DFT results

At the DFT-r2SCAN level, CsBaSi2NH6F22 in P1 shows an atomic volume of 13.9 Å^3/atom.
At the r²SCAN+rVV10 level, Zn2ZrTiTe6 in Pm shows an atomic volume of 28.5 Å^3/atom.